{"formula": "*CH₃NCH → *CH₃NC + *H over Ru(0001)", "xc": "RPBE//rev-vdW-DF2", "remark": "not checked against measurements", "surface reaction energy ΔE, each adsorbate in its own cell [eV]": 0.01}
{"formula": "SiCl₂SiCl₃(ads) → SiCl₃(ads) + SiCl₂(ads) on Si-terminated t-MoSi₂(112)", "xc": "rev-vdW-DF2", "remark": "not checked against measurements", "surface reaction energy ΔE, each adsorbate in its own cell [eV]": -0.51}
{"formula": "the reaction MoOBr2* → MoBr2* + O* on Mo(110)", "xc": "r2SCAN+rVV10//rev-vdW-DF2", "remark": "this method puts whole depositions too far uphill", "surface reaction energy ΔE, each adsorbate in its own cell [eV]": -0.61}
{"formula": "CH₂NH* dissociation to CHNH* + H* on Si-terminated PtSi(011) (cell axes ordered b < a < c)", "xc": "RPBE//rev-vdW-DF2", "remark": "not checked against measurements", "surface reaction energy ΔE, each adsorbate in its own cell [eV]": 0.49}
{"formula": "amorphous Si₃N₄ surface with 4.3 NH₂ nm⁻² and 4.3 NH nm⁻²", "case": "reaction N-H* + HfCp(NMe2)3 → N-Hf(C5H5)(NMe2)2* + HNMe2 (HfCp(NMe2)3 = (cyclopentadienyl)tris(dimethylamido)hafnium) at a full inhibitor layer of CF3COOH (bound by CF3COOH + NH2* → C2O2F3* + NH3; 3.4 per nm²), less one molecule per cell,, cell footprint 1.16 nm²", "xc": "r2SCAN+rVV10", "remark": "not checked against measurements; its edge-sharing tetrahedra may be unusually reactive; one patch of a glass that a learned potential made; the slab has a lower form", "final-state energy with products adsorbed, relative to reactants at infinite separation [eV]": 0.41, "reaction energy from the separated reactants to the separated products [eV]": -0.08}
{"formula": "amorphous SiO2 with 4.1 OH per nm²", "case": "reaction O-H* + Hf(OiPr)4 → O-Hf(OiPr)3* + iPrOH (Hf(OiPr)4 = tetraisopropoxohafnium) at a full inhibitor layer of bis(dimethylamino)dimethylsilane (bound by SiMe2(NMe2)2 + H* → SiC4H12N* + C2H7N; 2.1 per nm²), less one molecule per cell,, 1.45 nm² cell", "xc": "HSE06-D3(BJ)//r2SCAN+rVV10", "remark": "not checked against measurements; one patch of a glass that a learned potential made; the reference layer relaxed to a lower form; the separated products may be too high; the slab has a lower form", "reaction energy from the separated reactants to the separated products [eV]": -0.98}
{"formula": "reaction Ru(chd)(CO)3* → Ru(chd)(CO)2* + CO* on Al-terminated RuAl(100)", "case": "chd: 1,3-cyclohexadiene", "xc": "optB88-vdW//rev-vdW-DF2", "remark": "this method puts whole depositions too far uphill; an adsorbed state has a lower form, perhaps behind a barrier", "surface reaction energy ΔE, each adsorbate in its own cell [eV]": -1.25}
{"formula": "elementary step Al(CH₃)ClI* + * → Al(CH₃)Cl* + I* on θ-CuAl₂(001) with Al termination", "xc": "rev-vdW-DF2", "remark": "this method puts whole depositions too far uphill", "surface reaction energy ΔE, each adsorbate in its own cell [eV]": 0.06}